Q: What does rev-vdW-DF2 give for the reaction CHCHCH* → CHCHC* + H* on Si-terminated C54-TiSi2(111) (remark: not checked against measurements)?
A: The reaction energy (each species adsorbed separately) is 0.38 eV.

Task: estimate the HSE06 (partly with r²SCAN force constants) + T-matrix and Boltzmann transport result for Cr on Ga's site in beta-Ga2O3 (C2/m) (octahedral Ga site, neutral, 3 unpaired electrons, 1e20 defects/cm³) (remark: the same calculation in r2SCAN missed its lab check; leaves out scattering by the defect's spin or reorientation).
Answer: mean phonon-defect scattering rate from the force-constant change alone (1.5 THz) 0.18 ns⁻¹, mean phonon-defect scattering rate from the force-constant change alone (2 THz) 0.73 ns⁻¹, mean phonon-defect scattering rate from the force-constant change alone (3 THz) 2.4 ns⁻¹, mean phonon-defect scattering rate from the force-constant change alone (4 THz) 15 ns⁻¹ and mean phonon-defect scattering rate from the force-constant change alone (6 THz) 22 ns⁻¹

Task: estimate the harmonic transition-state theory on optB88-vdW//rev-vdW-DF2 result for the reaction H2* → 2 H* on Al-terminated RuAl(100) precovered with 7.4 Al per nm² (1.07 nm² cell) (remark: the same calculation in rev-vdW-DF2 missed its lab check on clean surfaces' barriers; a stray imaginary mode, so a lower structure may lie near).
Answer: log10 of the forward rate constant in s⁻¹ (200 °C) 2.6, log10 of the forward rate constant in s⁻¹ (300 °C) 3.8 and log10 of the forward rate constant in s⁻¹ (400 °C) 4.7

Task: estimate the transition-state theory on rev-vdW-DF2//r²SCAN+rVV10 result for MoF6 adsorbed on OH/4H-SiC(0001) (one OH on every first-layer Si) (0.98 nm² surface unit cell, gas-phase pressure of 10 Pa) (remark: not checked against measurements; an electron probably moves on adsorption; on the hexagonally stacked one of this polytype's two terraces).
Answer: log10 of the equilibrium fractional coverage by the intact molecule, ignoring reactions (250 °C) -9.1

Task: estimate the r²SCAN+rVV10 result for pseudomorphic Os/Mg(0001) (2 ML).
Answer: work function 4.77 eV, shortest distance from the first layer to substrate Mg 2.79 Å, magnitude of the top layer's Hirshfeld spin moment per atom 0.37 μB and top layer's d-band centre relative to the Fermi level -1.51 eV

Q: What does r²SCAN+rVV10 give for a surface O atom (bonded to H and 3 Al; donating an H bond to O; 0.1 Å below the adsorbate-free surface's top heavy atom) beside reacted CF3COOH (split into C2F3O2 (on Al) and H (on O)) on clean (0001)-oriented α-Al2O3 surface (0.73 nm⁻² coverage) (remark: other products may be lower)?
A: The bond length O-H is 0.99 Å, the shortest bond length O-Al is 1.81 Å, the longest bond length O-Al is 2.03 Å and the hydrogen-bond length from H to its acceptor (donated to O) is 1.66 Å.

Task: estimate the r²SCAN+rVV10 result for a neutral N atom on P's site in InP(001)-2×2:H (dimers with one H each, 1.39 nm² simulation cell) (remark: this method missed its lab check).
Answer: segregation energy from the ninth atomic layer to the top atomic layer (a covered site) (negative if favourable) -0.61 eV, segregation energy from the ninth atomic layer to the top atomic layer (a threefold site next to one anion) (negative if favourable) -0.26 eV, segregation energy from the ninth atomic layer to the third atomic layer (negative if favourable) -0.55 eV, segregation energy from the ninth atomic layer to the fifth atomic layer (negative if favourable) -0.03 eV and segregation energy from the ninth atomic layer to the seventh atomic layer (negative if favourable) -0.14 eV

Q: What does a collision-limit estimate on ωB97M(2)//PBE0-D3(BJ) give for the gas-phase reaction [Lu(NEtMe)3]2 → 2 Lu(NEtMe)3 (remark: not checked against measurements)?
A: The log10 of an upper bound on the high-pressure rate constant in s⁻¹ (200 °C) is -8.9, the log10 of an upper bound on the high-pressure rate constant in s⁻¹ (300 °C) is -3.8 and the log10 of an upper bound on the high-pressure rate constant in s⁻¹ (400 °C) is -0.3.

Q: What does optB88-vdW//rev-vdW-DF2 give for SiH3Cl adsorbed on Ni/Si-terminated NiSi(111) (remark: the same calculation in rev-vdW-DF2 missed its lab check on binding energies)?
A: The harmonic free energy of adsorption at 10 Pa (200 °C) is 0.66 eV, the harmonic free energy of adsorption at 10 Pa (300 °C) is 0.87 eV and the harmonic free energy of adsorption at 10 Pa (400 °C) is 1.07 eV.

Task: estimate the r²SCAN on r²SCAN+rVV10 geometries result for a surface Rh atom (bonded to 9 Rh, and to S of the adsorbate; 0.1 Å above the adsorbate-free surface's top heavy atom; one of 2 alike) beside intact adsorbed EtSH on bare Rh(111) surface (1.01 nm⁻² coverage) (remark: at best metastable, as a reacted form is lower).
Answer: Bader charge of Rh (ground state) -0.01 e and Bader charge of Rh (with the core hole, counting its charge) -0.11 e

Q: What does r2SCAN give for a Ga atom (bonded to 4 O and 1 H; to 5 O without the defect; 1.80 Å from the defect) at an O vacancy holding one H (charge -1; as H on metal; the missing O was bonded to 4 Ga; nearest metals Ga at 1.7 Å, Ga at 2.0 Å, Ga at 2.2 Å, Ga at 2.2 Å and Ga at 3.3 Å) in a-InGaO (In:Ga = 1:2) (remark: such values missed their lab check; a learned potential made the glass; it may ionize in a larger cell; metals trap two of the electrons, and in HSE06 such forms are almost never as stable as charge +1)?
A: The quadrupole coupling C_Q of ⁷¹Ga is 14.9 MHz and the field-gradient asymmetry η is 0.71.

Q: What does a mean-field microkinetic model on r²SCAN+rVV10//rev-vdW-DF2 (worse than guessing on published processes) give for thermal ALD of Ni2Si on Ni-terminated δ-Ni2Si(100) (axes b < a < c) from Ni(iPr-amd)2, then SiH3CH3 (doses: 10 Pa for 2 s then 100 Pa for 10 s, with 5 s purges, iPr-amd: N,N'-diisopropylacetamidinate) (remark: this model missed its lab check; growth from the precursor alone may be false; the model has no sink for the precursor's carbon, so any that stays limits growth; saturation is unsure, as dense layers rebuild the surface; unlimited, CVD-like growth from an endless supply of gas, off the film's composition, with solid C favoured; the precursor alone deposits more if its residues can form a compound)?
A: The net Ni growth per cycle (300 °C) is 2.4 atoms/nm², the net Si growth per cycle (300 °C) is 4.7 atoms/nm², the net Ni growth per cycle (400 °C) is 17 atoms/nm² and the net Si growth per cycle (400 °C) is 35 atoms/nm².

Task: estimate the RPBE//r²SCAN+rVV10 result for the etch step (*O)3Si(CH3) + HF(g) → (*O)2SiF(CH3) + *OH (HF breaking the Si-O back bond) on amorphous SiO2 surface bearing 4.1 Si-CH3 groups per square nanometer (initial d(Si-O) = 1.61, 1.64, 1.66 Å and d(Si-C) = 1.84 Å at the reacting Si, 1.66 Å bond broken, cell area 1.45 nm²) (remark: not checked against measurements; one patch of a glass that a learned potential made; one site of one small amorphous model).
Answer: adsorption energy before reaction (negative if bound) -0.22 eV and reaction energy (from the separated reactants to the product, at the best site found) -1.69 eV

Q: What does LAK on r²SCAN geometries give for an O atom (bonded to 2 In, 1 Ga and 1 Zn; 2.72 Å from the defect) at interstitial H (charge -1; as H on metal; nearest metals Ga at 1.6 Å, Zn at 2.6 Å, Zn at 2.9 Å, Zn at 3.0 Å and Zn at 3.0 Å) in In-Ga-Zn oxide (amorphous, 1:1:4 metal atomic ratio) (remark: such values missed their lab check; a learned potential made the glass; usually not the lowest form at this charge)?
A: The quadrupole coupling C_Q of ¹⁷O is -1.59 MHz.

Q: What does r2SCAN give for an O atom (bonded to 1 In and 2 Ga; 3.17 Å from the defect) at an O vacancy holding one H (charge +1; as H on metal; the missing O was bonded to 3 In and 1 Ga; nearest metals In at 1.9 Å, In at 2.1 Å, Ga at 2.4 Å, In at 2.4 Å and Ga at 3.3 Å) in amorphous form of InGaZnO4 (remark: such values missed their lab check; a learned potential made the glass; includes a lasting rearrangement of the glass)?
A: The quadrupole coupling C_Q of ¹⁷O is 4.97 MHz and the field-gradient asymmetry η is 0.03.

Q: What does optB88-vdW//rev-vdW-DF2 give for the elementary step CH2C(O)O* + * → CHC(O)O* + H* on Mo(110) (remark: not checked against measurements)?
A: The reaction energy (each species adsorbed separately) is 0.09 eV.

Q: What does ωB97X-D3(BJ) give for gaseous SnH2(NMe2)⁺ (singlet, cation of: (dimethylamido)dihydridotin)?
A: The Sn-H distance (center to ligand) is 1.672 Å, the Sn-N distance is 1.919 Å, the H-Sn-H angle is 129 degrees and the H-Sn-N angle is 116 degrees.

Q: What does r²SCAN+rVV10//PBE0-D3(BJ) give for the gas-phase reaction CH3C(CH2)NC(CH3)NC(CH3)CH3 → CH3C(CH2)NCCH3 + CH3C(CH3)N (remark: not checked against measurements)?
A: The reaction enthalpy at 298 K is 310.8 kJ/mol.

Task: estimate the r²SCAN+rVV10//rev-vdW-DF2 result for the surface reaction Ta(NH2)Cl3(ads) → Ta(HCl)(NH)Cl2(ads) on N-terminated ε-TaN(10-11) (remark: the same calculation in rev-vdW-DF2 missed its lab check).
Answer: activation barrier from the adsorbed reactant 1.92 eV

Q: What does scalar-relativistic MP2 give for a free pair of neutral argon and platinum atoms (b = 0 trajectory on the lowest electronic state found, as a function of relative translational energy) (remark: not checked against measurements)?
A: The distance of closest approach (at 300 eV) is 0.846 Å, the distance of closest approach (at 1000 eV) is 0.614 Å and the distance of closest approach (at 3000 eV) is 0.4326 Å.

Task: estimate the r²SCAN+rVV10 result for Y-doped tetragonal (P42/nmc) HfO2 with Y on 6.25% of cation sites and compensating vacancies on 1.56% of O sites (coherent with the (111) plane of the polar phase at -2% biaxial strain, in its own most stable orientation, one SQS supercell (Hf30Y2O63)) (remark: this method missed its lab check; the tetragonal cell is distorted, and is tetragonal only on average).
Answer: mean static permittivity (at fixed strain) 30.4, static permittivity normal to the film (at fixed strain, with its fourfold axis at about 55° to the film's normal) 28.4, lowest principal static permittivity (at fixed strain) 18.9, middle principal static permittivity (at fixed strain) 32.2 and highest principal static permittivity (at fixed strain) 40.2

Q: What does PBEsol give for Si-site B at the coincidence heterointerface of CoSi2(111) (Si termination) with TaN(0001) (WC prototype, N termination) (one solute per 0.86 nm² of interface, lattice-matched at 7:12 surface cells with a 10.9° twist, mismatch strain of -2.2% and -2.2% taken up by TaN) (remark: the same calculation in r2SCAN missed its lab check; an idealized interface, with no sites tried inside the TaN; a lower structure may exist; the clean interface may be only metastable; the conductor would break within itself first; the fracture surfaces are metastable)?
A: The Rice-Wang change in the work of separation per solute atom (negative if embrittling) (solute on the TaN fracture surface) is -1.10 eV.

Task: estimate the B2GP-PLYP-D3(BJ)//ωB97X-D3(BJ) result for the vapor-phase elimination of atomic H from CH2FCl to give CHFCl (remark: not checked against measurements).
Answer: bond dissociation energy at 0 K 4.10 eV

Q: What does PBEsol ΔSCF on HSE06 geometries give for the mean line of the regular Al atoms inside the amorphous Al2O3 in a stack of amorphous Al2O3 film on amorphous Si3N4 (remark: one small model of the interface)?
A: The core-level Al 2p binding energy (from the valence band maximum of amorphous Si3N4, calibrated to one measured line) is 75.08 eV.